Computed values

Mg substitution for Ni at the coincidence-lattice interface between NiAl(110) and O-terminated α-quartz SiO₂(0001), area per solute 1.74 nm², supercell with 15:8 surface cells, rotation angle 30°, in-plane strains in SiO₂ of 2.9% and 0.8% by r²SCAN (remark: not checked against measurements; an idealized interface, with no sites tried inside the SiO2; the partner has distorted; the solute relaxes over 1 Å off that site) -> ΔE_seg for the lowest-energy segregation site, bulk NiAl substitutional reference (negative = attractive) -3.38 eV
Ru substituting for Ni at the coincidence interface of NiAl(110) with N-terminated wurtzite AlN(0001̄), area per solute 0.93 nm², supercell with 8:11 surface cells, rotation angle 12.4°, in-plane strains in AlN of 3.7% and -2.7% by RPBE (remark: not checked against measurements; an idealized interface, with no sites tried inside the AlN) -> ΔE_seg for the lowest-energy segregation site, bulk NiAl substitutional reference (negative = attractive) -0.24 eV
Co-for-Ni substitution at the Σ9 (221)[11̄0] STGB of CsCl-type NiAl, solute coverage of one atom per 0.74 nm² by GGA-PBEsol (remark: not checked against measurements) -> ΔE_seg for the lowest-energy segregation site, bulk NiAl substitutional reference (negative = attractive) 0.07 eV
W substituting for Ni at the coincidence interface of NiAl(110) with two sheets of graphene, solute on the most compressed Ni site, 1.04 nm² per solute atom, 9:20 surface-cell match, 30° rotation, graphene strain 0.8% and -1.2% by r2SCAN+rVV10 (remark: not checked against measurements; an idealized interface, with no sites tried inside the graphene) -> energy of the segregated solute minus that of the solute on a substitutional site in bulk NiAl 0.13 eV
Cu in place of an interfacial Ni atom in the NiAl(110)/Ru(0001) coincidence cell, Γ = 1/0.93 atoms/nm², 8:15 interface supercell, twisted by 30°, Ru lattice strained -0.2% and -2.2% by r²SCAN (remark: not checked against measurements; an idealized interface, with no sites tried inside the Ru) -> ΔE_seg for the lowest-energy segregation site, bulk NiAl substitutional reference (negative = attractive) -0.36 eV